Computed values

LDA gives wz-GaN:Mg,Zr with 16.7% Mg and 16.7% Zr as percentages of all cation sites ((0001) film at -2% biaxial strain, one quasi-random Ga32Mg8Zr8N48 cell, single domain) (remark: the same calculation in r2SCAN+rVV10 missed its lab check) a piezoelectric constant d33,f of a clamped film (along its normal) of 4.78 pm/V.
r2SCAN+rVV10 predicts that polar orthorhombic (Pca21) HfO2 with La on 6.25% of the cation sites and compensating vacancies on 1.56% of the O sites ((111) film at -1% biaxial strain, one quasi-random Hf30La2O63 cell, single domain, axis 1 the long one and 3 along the polarization as counted from fluorite) (remark: not checked against measurements) has a piezoelectric constant d33,f of a clamped film (along its normal) of -4.02 pm/V.
GGA-PBEsol predicts that wz-AlN:Ca,Ti with 16.7% Ca and 16.7% Ti as percentages of all cation sites ((0001) film at +1% biaxial strain, one quasi-random Al32Ca8Ti8N48 cell, single domain) (remark: the same calculation in r2SCAN+rVV10 missed its lab check) has a piezoelectric constant d33,f of a clamped film (along its normal) of 9.12 pm/V.
r2SCAN+rVV10 gives indium-doped wurtzite GaN (8.33% of cation sites) ((0001) film at +3% biaxial strain, one quasi-random Ga44In4N48 cell, single domain) (remark: this method missed its lab check) a piezoelectric constant d33,f of a clamped film (along its normal) of 3.79 pm/V.
r2SCAN+rVV10 gives Gd-substituted polar orthorhombic ZrO₂ with Gd on 6.25% of cation sites and 1.56% of the O sites vacant to compensate it ((111) film at -2% biaxial strain, one quasi-random Zr30Gd2O63 cell, single domain, axis 1 the long one and 3 along the polarization as counted from fluorite) (remark: not checked against measurements; the polar phase is strongly distorted) a piezoelectric constant d33,f of a clamped film (along its normal) of -0.15 pm/V.
r²SCAN gives wz-GaN:Zn,Hf with 8.33% Zn and 8.33% Hf as percentages of all cation sites ((0001) film at -2% biaxial strain, one quasi-random Ga40Zn4Hf4N48 cell, single domain) (remark: the same calculation in r2SCAN+rVV10 missed its lab check) a piezoelectric constant d33,f of a clamped film (along its normal) of 1.93 pm/V.
GGA-PBEsol predicts that wz-AlN:Ca,Zr with 8.33% Ca and 8.33% Zr as percentages of all cation sites ((0001) film at -3% biaxial strain, one quasi-random Al40Ca4Zr4N48 cell, single domain) (remark: the same calculation in r2SCAN+rVV10 missed its lab check) has a piezoelectric constant d33,f of a clamped film (along its normal) of 3.34 pm/V.
LDA gives gadolinium-doped wurtzite AlN (16.7% of cation sites) ((0001) film at +3% biaxial strain, one quasi-random Al40Gd8N48 cell, single domain) (remark: the same calculation in r2SCAN+rVV10 missed its lab check) a piezoelectric constant d33,f of a clamped film (along its normal) of 10.21 pm/V.